stishovite (silicon dioxide) (P4_2/mnm), substitutional B impurity at the Si site (BSi), substitution level 1/8
functional: r2SCAN meta-GGA
remark: doubtful
energy of substitution: 5.44 eV